Computed values

cubic perovskite silver tantalate; GW (G0W0 from PBE); calculated E_gap 2.67 eV
Sr2HfZrO6 (space group P4/mmm); DFT-r2SCAN; E_f -3.58 eV per atom
ZrTiO4 (zirconium titanate) (space group Cmmm), biaxially strained by -2% in the (001) plane; DFT-PBE (remark: doubtful); average electron effective mass 0.99 m_e
TiO2 (titania) (space group Pnma); DFT-r2SCAN; calculated minimum direct band gap 3.814 eV [lab value: TiO2 (anatase, I41/amd): smallest direct gap = 3.5 eV]